Calculated properties

## orthorhombic ZrAg2Rb2Se4 (space group C222), 2 GPa
WC results
theoretical smallest direct gap: 1.907 eV

## monoclinic SrO2 (space group C2/c), under +2.25% shear between [010] and [001]
HSE results
theoretical smallest direct gap: 5.408 eV
energy relative to the unstrained cell: 0.922 meV/atom
shear stress: 0.828 GPa